Compound  Space group  System  Theory  Nearest-neighbour Br–Zn distance, charge state +1 [Å]  Distance of the Br atom from the lattice site, charge +1 [Å]
wurtzite ZnO  P63mc  Br on O's site  r2SCAN meta-GGA  2.42  0.07
Ga1 In1 O4 Zn1  R3m, no. 160  bromine incorporated on the oxygen sublattice (BrO), at the 3a Wyckoff position with 1 Ga + 3 Zn neighbours, average distance 1.98 Å  r2SCAN meta-GGA  2.41  0.34